Simulation summary

Nb2CSe2 in C2/m / PBEsol+DMFT / calculated band gap 0.00 eV
Pd6Au5Ag in P2/m, (001) surface, 20.6 Å film / HSE12s / calculated band gap 0.00 eV